Computed values

Ti2CuGe (P4/mmm), +0.5% biaxial strain in the (001) plane; r²SCAN; εzz (z normal to the (001) plane): -0.633 %
MgTaCo2 (P4/mmm), -0.8% biaxial strain in the (001) plane; r²SCAN; εzz (z normal to the (001) plane): 0.615 %